Computed values

## Cs₂RbIrO₆ (Fm3̄m)
r²SCAN results
lowest optical phonon at the zone centre (negative if imaginary): 50.85 cm⁻¹

## C₂₄H₂₀Si (P4̄2₁c), +0.5% (110) biaxial strain
rVV10 results
remark: doubtful: the cell isn't fully relaxed
computed band gap: 3.8 eV

## NbP₂ (C2/m), +3% (001) biaxial strain
PET-MAD-S 1.6+D3(BJ) (machine-learned potential) results
energy relative to the unstrained cell: 21.31 meV/atom
mean in-plane stress, positive in tension: 6.650 GPa

## Rh2AgCu3 (P4/mmm)
PBEsol results
bulk modulus: 185 GPa

## cubic Na₃SbSe₄, pressurized to 4.5 GPa
HSE06@PBE results
computed band gap: 1.6 eV

## MgMnSe₂ (P4̄m2), -1% (001) biaxial strain
AM05 results
hole mass (harmonic mean over directions): 0.407 m_e
largest spin moment on one atom: 4.452 μB

## antiperovskite Lu₃AlC (Pm3̄m)
r²SCAN results
bulk modulus: 94 GPa

## InGaS₃ (Cmc2₁), uniaxial strain ∥ [001]: +1%
r²SCAN+D3(BJ) results
volume: 22 Å³/atom

## K₂PdZn₂Cl₈ (C2/m)
HSE06 results
computed band gap: 3.4 eV

## RbScTe2 (P63/mmc)
HSE06 results
formation energy: -1.4 eV/atom

## Cd₆S₂Se₃Te (Cm), -0.8% (001) biaxial strain
PBEsol results
computed band gap: 0.2 eV

## Ba4Pt (Pm-3m)
HSE06 results
remark: without LO-TO splitting
highest zone-center phonon: 87 cm-1